formula, space group, case, functional, remark, result
wurtzite GaN, P6_3mc, "iron–vacancy complex (FeGa–VN), charge +2, spin 2, about Cs symmetry, nucleus: Ga with 4 N at 1.94 to 1.97 Å, 3.03 Å from the atom with the most spin, mean of 2 alike", DD-PBE0 on HSE06 geometries, the isotropic part lacks core polarization, isotropic ⁶⁹Ga hyperfine coupling a 9.12 MHz; axial ⁶⁹Ga hyperfine coupling b (A∥ = a + 2b) 1.15 MHz
the aqueous cleavage of the Si-O bond of SiF2-O in the ring SiF2O(SiH2O)2 (a cluster model of strained SiO2) by HF with H3O⁺, -, "3 further explicit waters, etchant at 1 mol/L, its parts already together, associative path", PBE0-D3(BJ)/SMD//B3LYP-D4, this method missed its lab check; the change with temperature is unreliable, "log10 of the Eyring rate per bond in s⁻¹ (80 °C, 1 mol/L of preassociated etchant) 1.3"
molybdenum silicide MoSi2, I4/mmm, "C11b structure, in compression along [001], other stresses relaxed", DFT (PBEsol), -, true compressive stress (at 12% compressive strain) 89.9 GPa; true compressive stress (at 14% compressive strain) 108.6 GPa; true compressive stress (at 16% compressive strain) 127.3 GPa
a-Al2O3 with F coverage of 7.2 nm⁻², -, "surface Al atom (bonded to 3 O and F, and to F of the adsorbate; 3.0 Å below the adsorbate-free surface's top heavy atom) beside reacted HF (split into F (on Al) and H (on O)), coverage 0.90 per nm²", r²SCAN+rVV10, "one small patch, and a learned potential made the glass; the surface is metastable, as it has a lower form; other products may be lower", shortest bond length Al-O 1.77 Å; longest bond length Al-O 1.84 Å; bond length Al-F 1.82 Å; bond length Al-F (to the adsorbate) 1.85 Å
the reaction CH2NH* → CH2N* + H* on Si-terminated C54-TiSi2(111), -, -, rev-vdW-DF2, not checked against measurements, reaction energy (each species adsorbed separately) 0.25 eV
amorphous SiO2 with 4.1 OH/nm², -, "reaction O-[C4H12NSi]* + Hf(NEtMe)4 → O-Hf(NEtMe)3* + [C4H12NSi]NEtMe (Hf(NEtMe)4 = tetrakis(ethylmethylamido)hafnium) at a full inhibitor layer of bis(dimethylamino)dimethylsilane (bound by SiMe2(NMe2)2 + H* → SiC4H12N* + C2H7N; 2.1 per nm²), less one molecule per cell,, 1.45 nm² cell, gas at 10 Pa", transition-state theory on HSE06-D3(BJ)//r²SCAN+rVV10, not checked against measurements; one patch of a glass that a learned potential made; the reference layer relaxed to a lower form; the slab has a lower form; with estimated vibrations, log10 of the rate constant of the reaction from the adsorbed state in s⁻¹ (250 °C) -8.0
B in place of Al at the 180° domain wall on (21-30) in wurtzite AlN, -, "an IDB* with a kink every 2½ cells, whose step moves those kinks, at +4% biaxial strain across the polar axis, charge 0, one defect per 83 Å² of wall", r²SCAN+rVV10, not checked against measurements, barrier for the wall to step through the defect (easier direction) 0.656 eV; barrier for the wall to step through the defect (harder direction) 0.686 eV; highest overall climb for the wall to pass the defect (easier direction) 0.873 eV; highest overall climb for the wall to pass the defect (harder direction) 0.873 eV; barrier for the same area of wall without the defect 0.665 eV
Si(110) with adsorbed H covering the rest of the surface, -, "band of the rock of SiH3 bonded to Si (2 modes per cell) at the reacting site before the step SiH3* → SiH* + H2(g) (at two bonded surface atoms (Si-SiH3 and Si-H)), 1.3 nm² cell", r²SCAN+rVV10, "not checked against measurements; this method's intensities are noisy on Si and Ge, and weak ones by twofold or more", "infrared intensity (per cell, field normal to the surface) 0.9 km/mol"